tetragonal MoFe₂Pt₉ in P4/mmm, No. 123 | DFT (r2SCAN) | shortest Fe–Pt distance 2.71 Å | shortest Mo–Pt distance 2.76 Å | distance between nearest platinum atoms 2.76 Å
orthorhombic Y₄Pt₃Zn in Pmm2, No. 25 | DFT (r2SCAN) | wavelength of the dip in reflectivity 560 nm | dip reflectance 41 %
orthorhombic ErAl in Pbcm, No. 57 | DFT (r2SCAN) | modulus of rigidity (G) 49.5 GPa | Young's modulus 121 GPa | lateral contraction ratio ν 0.22 | crystallographic density Dx 7.13 g/cm³ | inverse volume compressibility 71.0 GPa | Ranganathan–Ostoja-Starzewski anisotropy index 0.15 [lab value: density 7.082 g/cm³ (X-ray density)]
tetragonal Sr₃AgO₄ in P4/mmm, No. 123 | DFT (r2SCAN) | K0 95 GPa